Computed values

ωB97M-V//ωB97X-D3(BJ) predicts that gaseous tBuCl (name: tert-butyl chloride) (remark: the ion is at best metastable) has an ionization energy (adiabatic) of 10.31 eV.